Simulation summary

Within PBE0-D3(BJ)//ωB97X-D3(BJ), the gas-phase dissociative electron attachment e⁻ + TeMe(NHMe) → Te(NHMe) + CH3⁻ (remark: not checked against measurements) is found to have a 0 K thermochemical threshold energy of 2.16 eV.

the electron-attachment-induced fragmentation of vapor-phase SiHBr₂I into SiBr₂I⁻ and neutral H was studied in B2GP-PLYP-D3(BJ)//ωB97X-D3(BJ) (remark: not checked against measurements), where its 0 K thermochemical threshold energy equals 0.45 eV.